the D019 InTi3(10-10) surface (5.1 Å film) was studied in DFT-HSE06, where its D(E) averaged from about 0.2 eV below to about 0.2 eV above EF equals 0.656 states/eV per atom.
Within DFT-HSE06, the Cu5Pt4(100) surface (I4/mmm) (7.9 Å film) (remark: doubtful) is found to have a D(E) averaged from about 0.2 eV below to about 0.2 eV above EF of 0.338 states/eV per atom.
Within HSE12s, the (101) surface of Mg2Rh2Zn (P4/mbm) (13.2 Å film) (remark: doubtful) is found to have a D(E) averaged from about 0.2 eV below to about 0.2 eV above EF of 0.254 states/eV per atom.
the Zn3Au2(010) surface (Fdd2) (13.2 Å film) was studied in DFT-HSE06 (remark: doubtful), where its D(E) averaged from about 0.2 eV below to about 0.2 eV above EF equals 0.218 states/eV per atom.
Within DFT-HSE06, the HgEu(110) surface (Pm-3m) (5.4 Å film) (remark: doubtful) is found to have a D(E) averaged from about 0.2 eV below to about 0.2 eV above EF of 0.674 states/eV per atom.
The (11-20) surface of Ti4SnC2Se (P-6m2) (6.4 Å film) was studied in DFT-PBEsol, where its D(E) averaged from about 0.2 eV below to about 0.2 eV above EF equals 0.706 states/eV per atom.
the Nb5SiAs2(101) surface (I4/mcm) (11.4 Å film) was studied in DFT-PBEsol, where its D(E) averaged from about 0.2 eV below to about 0.2 eV above EF equals 0.604 states/eV per atom.
Hf2Se3 (C2/c) was studied in DFT-HSE06, where its D(E) averaged from about 0.2 eV below to about 0.2 eV above EF equals 0.377 states/eV per atom.
Within HSE12s, the La2C2O(010) surface (C2/c) (8.6 Å film) is found to have a D(E) averaged from about 0.2 eV below to about 0.2 eV above EF of 0.174 states/eV per atom.
Ag4Cu (P4/mmm) was studied in DFT (LDA), where its D(E) averaged from about 0.2 eV below to about 0.2 eV above EF equals 0.284 states/eV per atom.
the Cu2Hf(10-11) surface (P6/mmm) (6.7 Å film) was studied in DFT-PBEsol, where its D(E) averaged from about 0.2 eV below to about 0.2 eV above EF equals 0.761 states/eV per atom.
Within DFT-HSE06, the CrNb4N5(001) surface (I4/m) (4.3 Å film) is found to have a D(E) averaged from about 0.2 eV below to about 0.2 eV above EF of 0.220 states/eV per atom, a degree of spin polarisation around EF of -41.62 % and a max. atomic spin moment ms of 3.213 μB.